Simulation summary

Sc3Ni2Ga7 (Cmmm) by r2SCAN meta-GGA → absorption of a small sphere in water (400 to 700 nm) 16 μm²/μm³, absorption of a small sphere in water (700 to 1350 nm) 5.0 μm²/μm³
ordered Na0.8Li0.2At (R-3m, #166) by r²SCAN+rVV10 shifted to the HSE06 gap → onset of direct absorption at 1 per μm 3.45 eV, calculated onset above band gap 0.02 eV, onset of direct absorption at 10 per μm 4.46 eV, direct absorption at 589 nm 0.00 per μm, efficiency of an ideal solar cell 0.5 μm thick by direct absorption 1.4 %
Ca5Co2Sc2O12 (C2) by r²SCAN+U → mean Bader basin volume (Ca) 11.5 Å³, mean Bader basin volume (Co) 6.7 Å³, mean Bader basin volume (Sc) 8.8 Å³, mean Bader basin volume (O) 13.8 Å³
BaLaIr (P-3m1) by r²SCAN+rVV10 → calculated band gap with spin-orbit coupling 0.00 eV